Computed values

1. monoclinic Mg2C3 in C2/m, monoclinic, Al_Mg, 1 out of 24: DFT (PBEsol) substitutional energy 1.46 eV
2. hexagonal Na3LiB4C4 in P-6m2, hexagonal: HSEsol hole effective mass (harmonic mean over directions) 0.325 mₑ, G_H 116.5 GPa, Hill-averaged Young's modulus 277.8 GPa, second-order elastic constant C11 555.5 GPa, second-order elastic constant C12 83.57 GPa, second-order elastic constant C13 0.56 GPa
3. tetragonal Ti3Ru8Al5 in I4mm, tetragonal, Ge_Al (site 1 of 5), 1 out of 10: r²SCAN+D3(BJ) substitutional energy 0.18 eV
4. orthorhombic NbCl2I2 in Immm, orthorhombic, neutral I_Cl, 40 atoms/cell: DD-r²SCANH computed widest band gap in the vicinity of the Fermi level 2.254 eV, computed energy gap between occupied and unoccupied states 2.254 eV
5. orthorhombic ordered In0.875Ga0.125P in Fmm2, orthorhombic, neutral v_P (site 4 of 4), 32 atoms/cell: HSE06 hybrid DFT computed widest band gap in the vicinity of the Fermi level 0.811 eV, computed energy gap between occupied and unoccupied states 0.000 eV
6. orthorhombic CrRh(100) surface in Cmmm, orthorhombic, 11.4 Å slab: HSE06 hybrid DFT (remark: doubtful: it includes the strain energy of another functional's geometry) surface energy 3.09 J m⁻²
7. orthorhombic TiNb2Si6 in C222, orthorhombic: HSE03 average volume per atom 14.3 Å³/atom
8. trigonal Ti6In2N(10-10) surface in P-3m1, trigonal, 10.2 Å slab: r²SCAN+D3(BJ)-ATM electronic density of states near the Fermi level (within about 0.2 eV) 1.294 states/eV per atom
9. cubic BaB6 in Pm-3m, cubic: TASK computed VBM–CBM gap 0.26 eV
10. MgYAuCu, film with its surfaces parallel to the (110) planes, ca. 7 Å thick: r2SCAN meta-GGA (remark: doubtful) electronic density of states near the Fermi level (within about 0.2 eV) 0.493 states/eV per atom
11. orthorhombic Ag2ZnGeSe4 in Fmm2, orthorhombic: PBE0 computed VBM–CBM gap 1.49 eV
12. trigonal KAgReCl6 in P312, trigonal: AM05 net spin moment 0.33 μ_B/atom
13. monoclinic FePtNi in C2, monoclinic: vdW-DF-cx net spin moment 1.27 μ_B/atom
14. rhombohedral La2Sc(10-10) surface in R32, rhombohedral, 3.6 Å slab: DFT (PBEsol) surface energy 1.05 J m⁻²
15. trigonal Ca3N2 in P-3m1, trigonal: r2SCAN meta-GGA average volume per atom 17.1 Å³/atom
16. tetragonal InGaAl2P4 in I-42m, tetragonal: HSE06 hybrid DFT computed direct band gap 2.437 eV